Crystal, System, Theory, Remark, ²⁹Si isotropic hf coupling (Axx + Ayy + Azz)/3 [MHz], ²⁹Si anisotropic hyperfine parameter b (with A∥ = a + 2b) [MHz]
Si-I, "Si_{i}, charge +1, spin 1/2, about C3v symmetry, nucleus: Si with 4 Si at 2.35 to 2.36 Å, 5.68 Å from the atom with the most spin, mean of 3 alike", r²SCAN on HSE06 geometries, this charge is never the stable one; the isotropic part lacks core polarization, -19.8, -0.18